First-principles data

beta-Ga2O3, Ga-site Ag (Ag_Ga), on the Ga site with 6 O neighbours at a mean 2.00 Å, net spin 1 μB at charge +1 and 2 μB at charge 0
functional: HISS
remark: the host also self-traps holes; such barriers missed their lab check, and real ones can be far lower
Marcus hole-capture barrier, q = 0: 0.02 eV